Computed values

Formula	Space group	Method	Mean atomic volume [Å³ per atom]
Cd$_2$ZnF$_6$	P$\bar{3}$m1	SevenNet-l3i5 (machine-learned potential)	12.9